compound, symmetry, system, experiment, functional, remark, result
ordered Ta0.5Nb0.5C, R-3m, "(11-20) slab, d_slab = 6.3 Å", -, GGA-PBE, -, density of states within about 0.2 eV of the Fermi energy 0.434 states/eV per atom
Al5Cu4Ni, C2/m, -, -, SevenNet-0 (machine-learned potential), -, polycrystalline shear wave velocity 2.354 km/s; elastic Debye temperature θ_D 330.0 K
bismuth selenide (Bi2Se3), -, 2D sheet, -, GGA-PBEsol, -, cell length a 4.114 Å; average nearest-neighbor distance ⟨d_NN⟩ 2.886 Å; geometric thickness (center to center of the outermost atoms) 6.977 Å; mean interatomic distance between bismuth and its 6 nearest neighbouring atoms 2.950 Å
germanium diselenide (GeSe2), Fdd2, "(010) slab, d_slab = 10.1 Å", -, GGA-PBE, -, surface formation energy 0.20 J/m2
Al2 Co1 Cu1, Cmmm, -, -, GGA-PBE, doubtful, density of states within about 0.4 eV of the Fermi energy 0.602 states/eV per atom
wurtzite aluminum antimonide, -, "(11-20) slab, d_slab = 6.5 Å", "bulk AlSb (sphalerite, F-43m): band gap 1.58 eV (300 K, indirect)", PBE+D3, -, calculated VBM–CBM gap 0.64 eV
In4Se3S, C2/m, "sheet, 2 layers", -, HSE06@PBE, -, conduction band minimum below the vacuum level 4.25 eV
Cu1 Ge1 In1 O6 Sn1, R3, -, -, r²SCAN, -, formation energy from the elements -1.55 eV atom⁻¹
lutetium fluoride (LuF3), P-3m1, "(10-10) slab, d_slab = 13.4 Å", -, GGA-PBEsol, doubtful: it includes the strain energy of another functional's geometry, surface formation energy 0.33 J/m2
C1 Ge1 Si3, P1, "substitutional S on the C site (S_{C}) (next to 3 Ge and 1 Si), sublattice concentration 1/6", -, r²SCAN, doubtful: it includes the strain energy of another functional's geometry, energy of substitution -0.15 eV
ordered PbSe0.8Te0.2, R-3m, "(11-20) slab, d_slab = 4.4 Å", -, GGA-PBEsol, -, conduction band minimum below the vacuum level 3.38 eV
Se, Pbam, "Cl substituting for Se, 1 in 32", -, GGA-PBE, doubtful, density of states within about 0.4 eV of the Fermi energy 0.445 states/eV per atom
Au2 Li7 N3, R-3m, -, -, GGA-PBE, -, crystallographic density D_x 5.684 g cm⁻³; average nearest-neighbor distance ⟨d_NN⟩ 2.048 Å; cell length a 6.377 Å; lattice parameter c 12.06 Å; mean interatomic distance between gold and its 2 nearest neighbouring atoms 2.068 Å
ordered PbS0.75Se0.25, Pmmm, -, -, r²SCAN, -, calculated VBM–CBM gap 0.63 eV
O4 Si1 W1, Cmmm, "(100) slab, d_slab = 12.7 Å", -, GGA-PBEsol, -, E_vac − E_F 5.31 eV
Ge1 Li1 Tl1, P63mc, -, -, GGA-PBE, doubtful: it includes the strain energy of another functional's geometry, formation energy from the elements -0.01 eV atom⁻¹